Simulation summary

The reaction Ti-O + H2O → Ti-OH + H-O of one molecule with one Ti-O bond in TiO2 glass (with the unreacted molecule adjacent to a single typical 2.02 Å bond, target Ti 6-fold coordinated by O, leaving O 3-fold by Ti at 101° and 138° to the bond) was studied in r2SCAN+rVV10 (remark: a learned potential made the glass; other bonds change too), where its partial charge of the attacked titanium from Bader analysis equals 2.34 e, its Bader charge of the leaving oxygen equals -1.18 e, its Bader charge on the O atom of the molecule equals -1.33 e and its q_Bader(transferred H) equals 0.65 e.

The reaction Ti-O + H2O → Ti-OH + H-O of one molecule with one Ti-O bond in SrTiO3 glass (at one 1.8 Å bond picked for a low transition state, with the attacked Ti bonded to 5 O, and the leaving O to 1 Ti and 3 Sr at angles of 100°, 100° and 106° to the bond, in the product) was studied in r2SCAN+rVV10 (remark: a learned potential made the glass; other bonds change too; the attacked bond doesn't fully break), where its partial charge of the attacked titanium from Bader analysis equals 2.31 e, its Bader charge of the leaving oxygen equals -1.33 e, its Bader charge on the O atom of the molecule equals -1.34 e and its q_Bader(transferred H) equals 0.59 e.